Calculated properties

DFT-PBEsol gives the scandium vanadium oxide ScVO3 [R3c, no. 161] a ΔH_f of -2.9 eV atom⁻¹.